Simulation summary

Compound	Space group	System	Functional	Result
L10 MnRh	-	same cell size and shape as PtMn	DFT-PBEsol	mean distance to the nearest neighbour 2.679 Å; mean distance from the Rh site to its 12 nearest neighbours 2.700 Å
Ni4CuCo3	Cm	(001) plane strained biaxially by +3%, remaining dimensions unchanged	DFT-r2SCAN	mean distance to the nearest neighbour 2.474 Å; shortest distance from Co to its first shell of neighbours 2.428 Å; longest distance from Co to its first shell of neighbours 2.578 Å
silica	I4/m	same cell size and shape as GeO2	DFT-r2SCAN	mean distance to the nearest neighbour 1.825 Å; mean distance from the Si site to its 6 nearest neighbours 1.871 Å
Sn4Au2Pd	R-3m	same cell size and shape as PdAu2In4	DFT-r2SCAN	mean distance to the nearest neighbour 2.747 Å; mean distance from the Sn site to its first shell of neighbours 2.908 Å
SnHgLi2S2Te2	C2	+5.4% shear, axes [010] and [001]	DFT-HSE06	mean distance to the nearest neighbour 2.543 Å; shortest distance from Li to its first shell of neighbours 2.418 Å; longest distance from Li to its first shell of neighbours 2.813 Å
Co2Fe3Mn2	Cm	+3.6% shear, axes [010] and [001]	DFT-PBEsol	mean distance to the nearest neighbour 2.375 Å; shortest distance from Fe to its first shell of neighbours 2.373 Å; longest distance from Fe to its first shell of neighbours 2.436 Å
Al2Ga2Sc3N7	R3m	same cell size and shape as Sc3In2Al2N7	DFT-HSE06	mean distance to the nearest neighbour 2.190 Å; mean distance from the Ga site to its 6 nearest neighbours 2.196 Å
Co4FeRu	Pmmm	same cell size and shape as RuFeIr4	DFT-PBEsol	mean distance to the nearest neighbour 2.656 Å; mean distance from the Co site to its 12 nearest neighbours 2.670 Å